Compound & Symmetry & Case & Method & Remark & Result \\
\hline
cubic titanium(III) nitride & No. 225 & $\mathrm{Rh_{Ti}}$ center, chemical potentials bounded by the elemental phases or spontaneous vacancy formation, competing compounds not considered & RPBE on r2SCAN geometries & not checked against measurements & heat of solution of bulk rhodium at the Ti-rich limit 4.59 eV; heat of solution of bulk rhodium at the N-rich limit 2.83 eV \\
GB diffusion of Ca in the Σ5 (310)[001] symmetric tilt GB of fcc Rh & - & - & DFT-r2SCAN & this method missed its lab check & Ca–V pair migration energy along [001] (Rh sites) 2.42 eV; Ca–V pair migration energy along [1$\bar{3}$0] (Rh sites) 2.65 eV; Ca interstitial/interstitialcy migration energy, [001] direction 2.04 eV; Ca interstitial/interstitialcy migration energy, [1$\bar{3}$0] direction 2.31 eV \\
rhombohedral dibismuth triselenide & No. 166 & $\mathrm{Fe_{i}}$ center & DFT-HSE06 & this charge state isn't settled & minimum Fe–Se interatomic distance in charge state +3 2.34 Å; minimum Fe–Se interatomic distance in charge state +2 2.67 Å \\
H-passivated 2×1 Ge(100) surface with each dimer atom capped by a single H & - & recoil ejection of GeH from the surface, 1.28 nm² cell at 0 K, GeH group kicked as a whole at 25° from the outward normal and a random open azimuth, 3 Ge-Ge bonds to the surface, its Ge 1.45 Å below the highest atom & r2SCAN molecular dynamics & not checked against measurements & estimated outward kinetic energy E$_k$ retained by GeH after ejection by a recoil of 7.703 eV 0.44 eV; estimated outward kinetic energy E$_k$ retained by GeH after ejection by a recoil of 9.358 eV 1.95 eV \\
buckled-dimer Si$_{0.5}$Ge$_{0.5}$(100)p(2×2) surface without adsorbates & - & surface Si atom (bonded to 2 Si and Ge, and to Cl of the adsorbate; 0.7 Å below the adsorbate-free surface's top heavy atom) beside intact adsorbed ZrCl4, adsorption density 0.82 nm⁻² & PBEsol ΔSCF on r2SCAN+rVV10 geometries & its lab check passed, but had no case like this; one random arrangement of the alloy & Si 2p3/2 binding energy (referenced to the vacuum level of the adsorbate-free surface, calibrated to one measured line) 104.89 eV; binding energy offset of the silicon 2p3/2 photoemission peak from the substrate's own peak 0.60 eV \\
Zn$_2$SnO$_4$ (P$_{4122}$) doped with 3.1×10^21 cm^-3 Cl on O sites (6.25% substitution) & - & periodic array of neutral dopants, site beside 3 Zn and 1 Sn, at the undoped r2SCAN lattice, no spin-orbit coupling & TASK on r2SCAN geometries & not checked against measurements & number of free electrons donated by each dopant atom 1 \\
monoclinic HfO2 & P21/c & Os on Hf's site, charge 0, spin 1, about C1 symmetry, nucleus: Hf with 7 O at 2.04 to 2.22 Å, 3.17 Å from the atom with the most spin & DD-PBE0 on HSE06 geometries & hardly checked against measurements for such a metal; the isotropic part lacks core polarization & Hf-177 isotropic HFCC 11.6 MHz; ¹⁷⁷Hf anisotropic hyperfine parameter b (A∥ = a + 2b) 0.48 MHz \\
gaseous SnHCl2 & - & name: dichlorohydridotin & G0W0@ωB97X-D3(BJ)//ωB97X-D3(BJ) & not checked against measurements & electron binding energy of occupied level 1, numbered downward from the highest with degenerate levels taken together 9.4 eV; electron binding energy of occupied level 2, numbered downward from the highest with degenerate levels taken together 11.8 eV; electron binding energy of occupied level 3, numbered downward from the highest with degenerate levels taken together 12.0 eV; electron binding energy of occupied level 4, numbered downward from the highest with degenerate levels taken together 12.2 eV; electron binding energy of occupied level 5, numbered downward from the highest with degenerate levels taken together 12.6 eV; electron binding energy of occupied level 6, numbered downward from the highest with degenerate levels taken together 13.1 eV \\
amorphous In-Zn mixed oxide with a molar In-to-Zn ratio of 1:2 & - & In atom (neighbours O at 2.13, 2.13, 2.14, 2.28 and 2.31 Å; nearest metal Zn at 2.97 Å; 2.2 Å from the defect) at an O vacancy with one H 2.0 Å away (charge 0; as H on metal; the missing O was bonded to 2 In and 2 Zn; the metals nearest to the vacant site are Zn at 1.9 Å, In at 2.0 Å, In at 2.2 Å, Zn at 3.0 Å and Zn at 3.3 Å) & LAK on r2SCAN geometries & a learned potential made the glass; it may ionize in a larger cell; this form is never the stable one in HSE06 & N$_s$↑ − N$_s$↓ in the atom's PAW sphere 0.019 electrons; p-orbital spin population in the atom's PAW sphere 0.022 electrons; d component of the site-projected spin magnetisation (PAW sphere) 0.007 electrons \\
hexagonal niobium disilicide & No. 180 & neutral $\mathrm{V_{Si}}$ center & DFT-r2SCAN & not checked against measurements & E$_f$ (bulk Si reference) 2.43 eV \\
bare W(110) & - & C atom (in C2H6In; bonded to 3 H and In; one of 2 alike) of the adsorbed product of the step InMe3 → InMe2* + Me*, coverage 0.88 per nm² & r2SCAN on r2SCAN+rVV10 geometries & the product may have lower forms & ground-state q$_{Bader}$(C) -0.38 e; final-state partial charge on C from Bader analysis, including the charge of the core hole -1.18 e; increase in the adsorbate's Bader electron population with the core hole (an overestimate of the charge transfer) 0.63 \\
clean Cu(111) surface & - & band of the umbrella of CH3 bonded to N (mixed with the antisymmetric deformation of CH3 bonded to Si; 2 modes per cell) at the reacting site after the step SiMe3(NMe2) → SiMe3* + NMe2*, in-plane cell area of 0.9 nm² & DFT-PBEsol & such values missed their lab check in r2SCAN+rVV10; the product may have lower forms & intensity-weighted average harmonic wavenumber 1376 1/cm \\
amorphous SiO$_2$ bearing 2.1 trimethylsiloxy groups and 2.1 OH groups per nm² & - & etch step (*O)3Si(OH) + HF(g) + NH3(g) → (*O)2SiF(OH) + *OH + NH3(g) (HF breaking the Si-O back bond, with NH3 as the proton's relay), scission of the 1.61 Å bond at the Si with starting Si-O bonds of 1.60, 1.61, 1.62 and 1.65 Å, in-plane cell area 1.45 nm² & transition-state theory on HSE06-D3(BJ)//r2SCAN+rVV10 with a CCSD(T) cluster correction & r2SCAN+rVV10 missed its lab check on barriers; a lower path may exist; a proton is already shared or passed in the adsorbed state; one patch of a glass that a learned potential made; one site of one small amorphous model; the products lie above the transition state & log10(k/s⁻¹) for barrier crossing from the adsorbed state at 25 °C -13.1; log10(k/s⁻¹) for barrier crossing from the adsorbed state at 250 °C -1.6; log10(k/s⁻¹) for barrier crossing from the adsorbed state at 600 °C 4.5 \\
Al$_{0.75}$Sc$_{0.25}$N (wurtzite), Zn content 4.17% and Zr content 4.17% of cation sites & - & zero external stress, single Al$_{32}$Sc$_{12}$Zr$_2$Zn$_2$N$_{48}$ SQS cell, concerted ferroelectric switching via layered hexagonal geometry & DFT-r2SCAN & not checked against measurements & ferroelectric switching barrier 110.3 meV per formula unit; ΔE(reversed − initial), same dopant site occupancy 10.8 meV per formula unit; P$_{sp}$ (half the switching charge along c) 113.4 μC cm⁻² \\
nitrogen-containing SiO$_2$ on the (001) surface of silicon & - & O atom (bonded to 2 Si at 1.59 to 1.60 Å with an angle of 168°; 4.0 Å from the defect's centre; 2.9 Å into the amorphous SiO2 from the interface) at a Si dangling bond (backed by three Si, a model of the Pb1 centre) with added F (charge 0; at the interface) in a stack & PBEsol ΔSCF on HSE06 geometries & atoms' shifts narrowly missed their lab check; one small model of the interface & O 1s binding energy shift relative to the average inside the defect-free amorphous SiO$_2$ 0.16 eV; O 1s initial-state shift with respect to the average binding energy in the interior of the amorphous SiO$_2$ without the defect 0.12 eV; core-hole relaxation contribution to the O 1s chemical shift vs. the defect-free a-SiO$_2$ interior average 0.04 eV \\
Al4Sb3As & P-43m & Ba on Al's site, an ordered alloy & DD-RSH-CAM & this method missed its lab check on levels & ZPL energy for electron capture by the 0 charge state 0.88 eV; lattice relaxation energy for electron capture by the 0 charge state 0.16 eV; ⟨ħω⟩ (e⁻ capture, initial q = 0) 21 meV; classical electron capture barrier for charge state 0 0.82 eV; emission peak energy for radiative electron capture in charge state 0 0.72 eV; free-to-bound emission linewidth at 300 K (electron capture in charge state 0) 0.22 eV \\